Computed values

Task: estimate the r2SCAN+D4 result for (AsCl4)(BrCl2) [P-421m].
Answer: cell volume per atom 31 Å³ per atom